DFT results

Al2O3 on (001) silicon, Si atom (bonded to 1 O at 1.81 Å and 2 Si at 2.33 Å; 0.0 Å from the defect's centre; 0.6 Å into the Si from the interface) at a Si dangling bond (backed by two Si and one O) (charge -1; 0.6 Å into the Si from the interface) in a stack by r2SCAN ΔSCF on HSE06 geometries (remark: atoms' shifts narrowly missed their lab check; one small model of the interface; the frozen core made Si's shifts 12% too large in test molecules) → ΔEB(Si 2p) relative to the same atom in the defect-free system -0.99 eV
amorphous HfO2 surface with 6.7 OH groups per nm², band of the rock of CH3 bonded to Si (the 3rd highest in wavenumber of 3 such; one mode per cell) at the reacting site after the step O-H* + SiMe3(NMe2) → O-SiMe3* + HNMe2, 1.2 nm² cell by DFT (PBEsol) (remark: not checked against measurements; one small patch, and a learned potential made the glass; the product may have lower forms) → per-cell infrared absorption intensity for light polarized normal to the surface 0.3 km/mol
C on O's site with added F near the interface of amorphous SiO2 on amorphous InGaZnO4, 5.4 Å into the amorphous InGaZnO4 from interface 1 by HISS (remark: one site in one model; the glass itself may hold the carrier; includes a wider rearrangement of the stack; an unsure charge correction; the same calculation in HSE06 missed its lab check) → Fermi level above the amorphous InGaZnO4 VBM at which charge states +5 and +3 have equal formation energy 3.35 eV
amorphous Ga-Zn mixed oxide with a molar Ga-to-Zn ratio of 2:1, O atom (bonded to 2 Ga and 1 Zn; 2.72 Å from the defect) at an O vacancy holding two H (charge +2; as one H on metal and a hydroxyl; the missing O was bonded to 2 Ga and 1 Zn; nearest metals Ga at 1.8 Å, Ga at 1.9 Å, Zn at 3.2 Å, Ga at 3.4 Å and Ga at 3.5 Å) by LAK on r2SCAN geometries (remark: such values missed their lab check; a learned potential made the glass) → ¹⁷O QCC (C_Q) 4.48 MHz
amorphous In-Zn oxide (In:Zn = 1:5), O atom (neighbours Zn at 1.89 Å (which has 3 O), Zn at 1.98 Å (4 O), Zn at 2.13 Å (4 O), Zn at 2.15 Å (4 O); 1.61 Å from the defect) at an O vacancy (charge +2; the missing O was bonded to 4 Zn; nearest metals Zn at 1.9 Å, Zn at 1.9 Å, Zn at 2.1 Å, Zn at 2.3 Å and Zn at 3.4 Å) by r2SCAN ΔSCF (remark: not checked against measurements; a learned potential made the glass; includes a lasting rearrangement of the glass; without the cell's charged background, about 0.2 eV higher per unit of positive charge) → O 1s core-level binding energy shift relative to the O average in the defect-free film 0.64 eV
(2×1)-reconstructed Si(100) surface with each dimer atom capped by one H, adsorbed product of the step Si-H* + VO(OiPr)3 → Si-VO(OiPr)2* + iPrOH, coverage 0.85 per nm² by r2SCAN on r2SCAN+rVV10 geometries (remark: the product may have lower forms) → adsorbate-induced VL shift vs. the surface before adsorption -0.46 eV
amorphous In-Zn mixed oxide with a molar In-to-Zn ratio of 2:1, In atom (bonded to 4 O and 1 H; to 5 O without the defect; 2.21 Å from the defect) at an O vacancy holding one H (charge +1; as H on metal; the missing O was bonded to 4 In and 1 Zn; nearest metals Zn at 2.1 Å, In at 2.3 Å, In at 2.3 Å, In at 2.5 Å and In at 2.7 Å) by r2SCAN meta-GGA (remark: not checked against measurements; a learned potential made the glass; without the cell's charged background, about 0.2 eV higher per unit of positive charge; with the core hole its sign may differ) → In 1s binding energy shift in the initial-state approximation, relative to the In mean in the pristine film 0.38 eV, In 1s binding energy shift without final-state effects, relative to the same atom in the absence of the defect 0.28 eV
Cl on Se's site beside Cl on Se's site across the layer in free-standing monolayer 2H-WSe2 by HSE06 hybrid DFT (remark: such sites, shapes and spins missed their lab check) → net spin magnetic moment (q = +2) 0.0 Bohr magnetons, net spin magnetic moment (q = +1) 1 Bohr magnetons, net spin magnetic moment (q = 0) 0.0 Bohr magnetons, net spin magnetic moment (q = -1) 1 Bohr magnetons
amorphous In-Zn mixed oxide with a molar In-to-Zn ratio of 5:1, In atom (with a share of the trapped electrons; neighbours O at 2.16, 2.26, 2.28 and 2.29 Å; nearest metal In at 2.86 Å; 1.73 Å from the defect) at an O vacancy with one H 2.1 Å away (charge -1; as H on metal; the missing O was bonded to 3 In; the metals nearest to the vacant site are In at 1.7 Å, In at 1.8 Å, In at 2.2 Å, In at 3.6 Å and In at 3.9 Å) by r2SCAN ΔSCF (remark: not checked against measurements; a learned potential made the glass; the structure isn't a minimum in HSE06; metals trap two of the electrons, and in HSE06 such forms are almost never as stable as charge +1; without the cell's charged background, about 0.2 eV higher per unit of positive charge) → In 3d core-level binding energy shift relative to the In average in the defect-free film 0.09 eV
SiHI2 on tetragonal WSi2(112), Si-terminated, precovered with N(CH3)2 (4.0 nm⁻²), 1.24 nm² cell by RPBE//rev-vdW-DF2 (remark: the same calculation in rev-vdW-DF2 missed its lab check on clean surfaces) → formation energy E_f with respect to gaseous HI, SiH4 and H2 0.21 eV
(010) face of orthorhombic NiSi (Pnma, b shortest), initially bare, with sulfur adsorbed at an areal density of 3.5 atoms nm⁻², removal of one surface atom as SiS(g), 1.13 nm² cell by r2SCAN+rVV10 (remark: not checked against measurements; a rebuilt layer, which a real surface needn't reach; an upper bound; the starting surface has a lower form) → ΔE_removal at the most favorable site found, with any ligands drawn from the surface 5.17 eV
the reaction Ir(MeCp)(cod)* → Ir(cyclo[CCH2CH2CHCHCH2CH2CH])(MeCp)* + H* on Ir(111) precovered with 5.0 O per nm², 1.61 nm² cell, cod: 1,5-cyclooctadiene by harmonic transition-state theory on rev-vdW-DF2 (remark: this method missed its lab check on clean surfaces' barriers) → log₁₀ of the forward rate constant kf (s⁻¹) at 200 °C 5.1, log₁₀ of the forward rate constant kf (s⁻¹) at 300 °C 6.5, log₁₀ of the forward rate constant kf (s⁻¹) at 400 °C 7.5
H loss from cyclic C(CHC)CHCHCHCH* to cyclic C(CHC)CCHCHCH* and adsorbed H on Al-terminated Ni2Al3(10-11) by harmonic transition-state theory on optB88-vdW//rev-vdW-DF2 (remark: the same calculation in rev-vdW-DF2 missed its lab check on barriers) → log₁₀ of the forward rate constant kf (s⁻¹) at 200 °C 0.3, log₁₀ of the forward rate constant kf (s⁻¹) at 300 °C 2.6, log₁₀ of the forward rate constant kf (s⁻¹) at 400 °C 4.3, common logarithm of the rate constant of the back reaction in s⁻¹ per site, at 300 °C and unit coverages 2.9
rutile-type GeO2(110) slab with 1.9 HBr per nm² adsorbed on its originally bare surface, removal of one surface atom as H2O(g), 1.07 nm² cell by r2SCAN+rVV10 (remark: not checked against measurements; an upper bound; sensitive to the slab's thickness) → ΔE_removal at the most favorable site found, with any ligands drawn from the surface 4.41 eV
initially bare TiN(100) surface with N replaced by 3 F (2.8 per nm²), recoil ejection of F from the surface, kick along the outward normal to the F atom, which has 4 F-Ti bonds to the surface and lies 2.13 Å below the highest atom, 0.71 nm² cell at 0 K by r2SCAN molecular dynamics (remark: not checked against measurements; the fragment may still share charge with the slab where its flight was stopped; a weaker kick sends it skimming sideways, and might free it in the end) → threshold recoil energy 7.58 eV, recoil-threshold to frozen-atom-removal energy ratio 1.23
substitutional silicon defect (Si_C) near the Al2O3-on-SiC interface (4H polytype, (0001) plane), 3.2 Å into the 4H-SiC from interface 2, the C face, (000-1), of 4H-SiC against Al2O3, at a site bonded to 4 Si by HSE06 hybrid DFT (remark: one site in one model; this method missed its lab check) → ε(+1/0) − E_VBM, 4H-SiC 0.35 eV, thermodynamic charge-transition level ε(+1/0) below the conduction-band minimum of 4H-SiC 2.78 eV, Fermi level above the amorphous Al2O3 VBM at which charge states +1 and 0 have equal formation energy 2.86 eV, conduction band minimum of amorphous Al2O3 minus the (+1/0) charge transition level 2.57 eV, ε(0/-2) − E_VBM, 4H-SiC 2.39 eV, thermodynamic charge-transition level ε(0/-2) below the conduction-band minimum of 4H-SiC 0.74 eV